Simulation summary

tetragonal PdSe (space group P42/mmc, tetragonal), substitutional arsenic impurity at the selenium site, 12.5% As doping
functional: MS-B86bl
N(E) within ~0.4 eV of EF: 0.513 states/eV per atom

cubic Rh7Sn (space group Fm-3m, cubic)
functional: WC
N(E) within ~0.4 eV of EF: 1.137 states/eV per atom